Simulation summary

rhombohedral AuGaS2 (#166) was studied in LDA, where its lowest optical phonon at the zone centre (negative if imaginary) equals 66.94 cm⁻¹.

Ga2Al2BAs5 (R3m) was studied in GFN1-xTB (tight binding), where its lowest optical phonon at the zone centre (negative if imaginary) equals 34.31 cm⁻¹.

CsZnBiF6 (P312) (-0.5% biaxial strain in the (10-10) plane) was studied in r2SCAN, where its lowest optical phonon at the zone centre (negative if imaginary) equals -58.37 cm⁻¹, its mean electronic relative permittivity equals 2.214 and its long-wavelength refractive index (mean over directions) equals 1.488.

Within r2SCAN, monoclinic NiPt5Cu4Ga2 (#12) (at 8 GPa) is found to have a lowest optical phonon at the zone centre (negative if imaginary) of 32.37 cm⁻¹.

rhombohedral ordered Hg0.4Zn0.6S0.2Se0.8 (#160) (+2.4% biaxial strain in the (11-20) plane) was studied in Stillinger-Weber (force field), where its lowest optical phonon at the zone centre (negative if imaginary) equals 33.72 cm⁻¹.

orthorhombic Nb5Ag (#65) was studied in MACE-MPA-0 (machine-learned potential), where its lowest optical phonon at the zone centre (negative if imaginary) equals 73.82 cm⁻¹.

Within PBEsol, CaBi2 (P21/m) (on the lattice of CaSb2) is found to have a lowest optical phonon at the zone centre (negative if imaginary) of 41.07 cm⁻¹.

Within PBEsol, rhombohedral ordered Na0.5Cs0.5SrCl3 (#146) is found to have a lowest optical phonon at the zone centre (negative if imaginary) of 37.31 cm⁻¹, a mean electronic relative permittivity of 2.612, a long-wavelength refractive index (mean over directions) of 1.616 and a birefringence (extraordinary less ordinary index) of -0.007.